Within r2SCAN+rVV10, Ga2SiTe in I-42d is found to have a density of 4.81 g/cm³, an energy above competing phases of 28 meV/atom and a cohesive energy of 3.53 eV/atom.

Within r2SCAN, cubic perovskite KPaO₃ is found to have a bulk modulus of 144 GPa.

ThWB₄ (110) in Cmmm was studied in r2SCAN+rVV10, where its surface energy equals 2.51 J/m².

Within the study of doping limits (r2SCAN, against HSE06's band edges), LuInO3 in Ibca is found to have a p-type doping limit above the valence-band top of 0.86 eV and a n-type doping limit below the conduction-band bottom of -0.66 eV.

Sr₇Au₅ in C2/m was studied in r2SCAN, where its net magnetic moment equals 0.00 μB per atom.

MgPt₇(SO₄)₈ in P1̄ was studied in r2SCAN, where its volume equals 14.5 Å³ per atom.

Within r2SCAN, Mn₃Co₂₀B₆ (110) in Fm3̄m is found to have a surface energy of 2.50 J/m².

Within r2SCAN, Y2Ni5Cu5 in Pmmm is found to have a shear modulus of 65 GPa and a Young's modulus of 170 GPa.

In₂SnTe in I4̄2d was studied in r2SCAN+rVV10, where its density equals 5.51 g/cm³, its energy above competing phases equals 21 meV/atom and its cohesive energy equals 3.02 eV/atom.

Within r2SCAN, Hf₅ZrN₆ in P6₃/mcm is found to have a formation energy of -1.92 eV per atom.

Within r2SCAN, Hf18Ti9C27N in C2/m (no spin) is found to have a formation energy of -0.99 eV per atom.

ilmenite-type MnGeO₃ (011̄2) was studied in r2SCAN+U+rVV10, where its semilocal ionisation energy equals 5.77 eV and its semilocal electron affinity equals 3.22 eV.

Ca₃Pd₄Ge₄ in Immm was studied in r2SCAN, where its density equals 6.20 g/cm³, its energy above competing phases equals 26 meV/atom, its cohesive energy equals 4.25 eV/atom and its states at Fermi level equals 0.41 per eV per atom.

Within r2SCAN+rVV10, MnAl₁₅Sb₁₂As₄ in R3m is found to have a shear modulus of 26 GPa and a Young's modulus of 68 GPa.

CaAl₂Te₄ in P4/nbm was studied in HSEsol, where its computed least direct gap equals 2.00 eV and its density equals 4.71 g/cm³.

The (11-20) surface of Zr6NiBi2 in P-62m (no spin) was studied in r2SCAN, where its surface energy equals 1.42 J/m².

The (10-1) surface of BiAl(BO3)2 in C2 was studied in r2SCAN+rVV10, where its surface energy equals 1.14 J/m².

Within HSE06, Sr2CdWO6 in P21/c is found to have a formation energy of -2.42 eV per atom.

The (101) surface of CoCd4In7Sn4As16 in I-4 was studied in r2SCAN+rVV10, where its surface energy equals 0.76 J/m².

Measurements on GeS (Pnma) find a band gap of 1.65 eV (orthorhombic, direct). Within HSE06, orthorhombic GeS is found to have a computed band gap of 1.68 eV.

A Bᵢ center in Sn₂GeSi in I4̄2d was studied in r2SCAN, where its volume that one added B atom takes up equals 22.6 Å³ and its change of the cell's net moment with one B atom added equals 0.00 μB.

Within r2SCAN, BaPd₆Ga₄ (303̄1) in P6̄m2 is found to have a surface energy of 1.10 J/m².

Experiment gives Sb2Te3 (R-3m) a band gap of 0.3 eV (rhombohedral). Within HSE06, rhombohedral Sb₂Te₃ is found to have a computed least direct gap of 0.43 eV and a computed band gap with spin-orbit coupling of 0.00 eV.

Within RPA on RPBE's orbitals, for r2SCAN's lowest face, SrHfAs2 in R-3m is found to have a surface energy by the RPA of 0.69 J/m².

Within r2SCAN, ScInO in R3̄m is found to have a density of 5.52 g/cm³, an energy above competing phases of 102 meV/atom, a cohesive energy of 5.31 eV/atom and a states at Fermi level of 0.44 per eV per atom.

Within r2SCAN, TiWB in Cmcm is found to have an elongation of the equilibrium shape of 1.04, a flatness of the equilibrium shape of 1.02, a share of the equilibrium shape on its main form of face of 33 %, a mean surface energy of the equilibrium shape of 3.282 J/m², a formation energy of a 5 nm particle of -0.293 eV per atom and a sphericity of the equilibrium shape of 0.96.

Li₂RuO₃ (001) in C2/m was studied in r2SCAN, where its surface energy equals 1.05 J/m².

Within PBE0, BaCa₇F₁₆ in Fm3̄m is found to have a volume of 14.4 Å³ per atom.

Within r2SCAN, LaPt₂B (0001) in P6₂22 is found to have a work function of 3.47 eV.

Within r2SCAN, Ca₃Ga₃Al in C2/m is found to have a net magnetic moment of 0.00 μB per atom.

Within derived from HSE06, and from the study of self-trapping (r2SCAN, with the carrier's self-interaction removed), with any spin-orbit correction, PrPO₄ in I4₁/amd (remark: 4f levels left out) is found to have a computed band gap, with any spin-orbit shift, less the depth of the self-trapped hole's level of 5.58 eV.

Within the study of doping limits (r2SCAN+rVV10, against HSE06's band edges), Mg₂Si in Fm3̄m is found to have a n-type doping limit below the conduction-band bottom of -0.694 eV and a p-type doping limit above the valence-band top of -0.30 eV.